Computed values

| compound | symmetry | case | method | remark | result | measured |
|---|---|---|---|---|---|---|
| SnSeS₄ | P2/m | - | r2SCAN+rVV10+SOC | - | theoretical band gap E_g 1.18 eV | - |
| cubic ZnO₂ | - | ε_biax = +2% in the (001) plane | HSE | without LO-TO splitting | highest phonon wavenumber at q = 0 (without LO–TO splitting) 961 cm-1 | - |
| MoP | P-6m2 | +2.4% uniaxial strain along [1-100], other dimensions held | r²SCAN | - | DOS near E_F (about ±0.2 eV) 0.406 states/eV per atom; mean magnitude of the group velocity on the Fermi surface 5.978 10⁵ m/s; elastic strain energy 9.027 meV per atom; uniaxial normal stress (compression negative) 8.170 GPa | - |
| Ag2CdI4 | I-42m | - | GFN1-xTB (tight binding) | - | lowest q = 0 optical phonon frequency ν_opt (minus sign if imaginary) 36.90 cm-1 | - |
| In4PSb3 | R3m | -3% biaxial strain in the (0001) plane | r²SCAN | - | average volume per atom 31.4 Å³/atom | - |
| CuKCs₄O₂Te | P4/mmm | - | MACE-MPA-0+D3(BJ) (machine-learned potential) | without LO-TO splitting | highest phonon wavenumber at q = 0 (without LO–TO splitting) 607 cm-1 | - |
| FeSi-type AlPt | - | strained +2.25% in shear between [110] and [001] | EAM (force field) | - | lowest q = 0 optical phonon frequency ν_opt (minus sign if imaginary) 45.87 cm-1 | - |
| VNb₄TaC₃ | P3m1 | - | PET-OMat-S (machine-learned potential) | - | elastic stiffness c44 63.14 GPa; polycrystalline Poisson's ratio ν (Hill average) 0.324; longitudinal acoustic velocity (polycrystalline average) 6.168 km/s; isotropic aggregate V_S 3.150 km/s; Debye characteristic temperature from elastic data 439.1 K | - |
| Ga4C2SSe | I-4 | - | vdW-DF3-opt2 | - | average volume per atom 16.5 Å³/atom | - |
| Hg₅S₂Se₃ | Imm2 | - | PBEsol+D3 | - | ΔH_f -0.26 eV/atom | - |
| TiTeSe₄ | C2/m | - | HSE06+D3(BJ) | - | ΔH_f -0.60 eV/atom | - |
| InAgSe₂O₈ | C2/m | - | r²SCAN | - | length of lattice vector a 8.429 Å; b-axis length 5.608 Å; length of lattice vector c 7.414 Å; calculated density 4.820 g/cm^3; mean nearest-neighbor separation 1.744 Å; ∠(a, c) of the conventional cell 90.73 deg | - |
| Ti₃S | Cmcm | - | r²SCAN | - | lowest q = 0 optical phonon frequency ν_opt (minus sign if imaginary) 144.1 cm-1 | - |
| TiLi₂I₆ | R-3 | - | r2SCAN+D3(BJ) | - | ΔH_f -1.33 eV/atom | - |
| Al₂La₆CO | Fm-3m | - | GGA-PBEsol | - | DOS near E_F (about ±0.4 eV) 0.614 states/eV per atom; G_H 41.29 GPa; Young's modulus (Voigt–Reuss–Hill average) 102.8 GPa; frequency of the highest optical mode at Γ in the computed cell 398.3 cm-1; polycrystalline Poisson's ratio ν (Hill average) 0.245; longitudinal acoustic velocity (polycrystalline average) 4.559 km/s | - |
| TaLaSbO | P4/nmm | - | HSE03+SOC | - | average volume per atom 21.4 Å³/atom | - |
| Pt₂MgBaO₆ | Amm2 | - | TASK | doubtful | harmonic average of the effective mass of holes over crystal directions 2.084 mₑ | - |
| CaBr₂ | Fm-3m | - | r²SCAN | - | static dielectric constant ε_0 10.7 | - |
| AlN | Fm-3m | pressurized to 10 GPa | HSE | doubtful: the step to a band edge, which was taken from another method's bands, may not hold here | theoretical band gap E_g 6.62 eV | AlN (adamantine, P63mc) at ambient pressure: band gap = 6.2 eV (300 K) |
| InAlZnSc₃ | I4/mmm | - | r2SCAN+D3(BJ)+SOC | - | DOS near E_F (about ±0.4 eV) 0.559 states/eV per atom; energy of mixing ΔE_mix (reference states: Sc₃ZnAl₂ and Sc₃ZnIn₂, both in space group P4/mmm) 14.76 meV per atom | - |
| Ca₂STe | R-3m | - | r²SCAN | - | elastic stiffness c33 85.05 GPa; elastic stiffness c44 39.27 GPa; polycrystalline Poisson's ratio ν (Hill average) 0.224; longitudinal acoustic velocity (polycrystalline average) 5.077 km/s; isotropic aggregate V_S 3.028 km/s; Debye characteristic temperature from elastic data 330.1 K | - |
| Ba₄PN | P2/m | - | HSE | doubtful: it includes the strain energy of another functional's geometry | ΔH_f -0.64 eV/atom | - |
| Ba₂HFI₂ | P-4m2 | keeping the Ba₂HFBr₂ lattice | GGA-PBEsol | without LO-TO splitting | highest phonon wavenumber at q = 0 (without LO–TO splitting) 840 cm-1 | - |
| AuCsSe | Cmcm | - | HSE | - | theoretical band gap E_g 2.60 eV | - |
| Ti4C3O | Cmmm | - | BLYP+U | - | DOS near E_F (about ±0.2 eV) 0.355 states/eV per atom | - |
| Fr2Tl2I3Br | Pm | +2% uniaxial strain along [001] | mTASK | - | theoretical min. direct gap 5.593 eV | - |
| HgCd₄Te₅ | I-4 | - | GGA-PBEsol | - | ΔH_f -0.33 eV/atom | - |
| K2ThAu2Te4 | C2/m | - | GGA-PBEsol | doubtful | harmonic average of the effective mass of holes over crystal directions 0.257 mₑ | - |
| ZnCuY₂As₂O₂ | P-4m2 | ε_biax = +1.6% in the (110) plane | HSE | - | theoretical band gap E_g 0.00 eV | - |
| ZrCu2Al | P63/mmc | - | r²SCAN | - | DOS near E_F (about ±0.2 eV) 0.349 states/eV per atom | - |
| NiRuMo₂ | Cmmm | - | GGA-PBEsol | - | lowest q = 0 optical phonon frequency ν_opt (minus sign if imaginary) 82.02 cm-1; electron-phonon coupling strength λ 0.440; average distance an electron travels between collisions at 300 K 6.826 nm | - |
| Hg7S3SeTe3 | R3m | on the lattice of Cd7S3SeTe3 | r²SCAN | without LO-TO splitting | highest phonon wavenumber at q = 0 (without LO–TO splitting) 270 cm-1 | - |